## Ag5Pt7 (P2/m), neutral platinum antisite on the silver site (next to 8 Ag and 4 Pt), 24-atom supercell
r2SCAN+SOC results
near-Fermi-level density of states (DOS, window half-width ≈ 0.4 eV): 0.823 states/eV per atom

## AlGaPAs (P3m1), neutral arsenic antisite on the aluminum site, 36-atom supercell
DSH results
computed largest energy gap near the Fermi level: 1.132 eV
computed energy separation between the highest filled and lowest empty states: 1.132 eV

## PdNi3Mn4 (I4/mmm)
GGA-PBEsol results
atomic volume: 12.6 Å³/atom

## Hf4SeS (P-6m2), neutral oxygen at an interstitial site, 24-atom supercell
HSE results
near-Fermi-level density of states (DOS, window half-width ≈ 0.4 eV): 0.348 states/eV per atom

## PtTi3C2 (P6_3/mmc), neutral vacancy on the carbon sublattice, 48-atom supercell
HSE results
near-Fermi-level density of states (DOS, window half-width ≈ 0.4 eV): 0.414 states/eV per atom

## BiGaBa (P3m1)
PET-MAD-S 1.6 (machine-learned potential) results
atomic volume: 34.1 Å³/atom

## GaAu2Te3 (010) (Cc), 6.6 Å thick layer
HSE results
near-Fermi-level density of states (DOS, window half-width ≈ 0.2 eV): 0.352 states/eV per atom

## Al4In2As5Sb (P3m1)
B3LYP results
computed largest energy gap near the Fermi level: 1.320 eV
computed energy separation between the highest filled and lowest empty states: 1.320 eV

## GaLa4Sb (100) (C2/c), 4.1 Å thick layer
r2SCAN+SOC results
near-Fermi-level density of states (DOS, window half-width ≈ 0.2 eV): 1.508 states/eV per atom

## GaRh2Mn (110) (Fm-3m), 10.6 Å thick layer
WC results
remark: doubtful: it includes the strain energy of another functional's geometry
γ_surf: 2.12 J m⁻²

## GaNiMg (P-62m)
HSE results
computed electronic band gap: 0.00 eV

## rutile tin(IV) oxide (P4_2/mnm), germanium incorporated on the oxygen sublattice, 1 in every 16 substituted
HSE results
computed largest energy gap near the Fermi level: 1.738 eV
computed energy separation between the highest filled and lowest empty states: 0.722 eV
measured: undoped SnO2 (rutile, P42/mnm): band gap = 3.7 eV (0 K)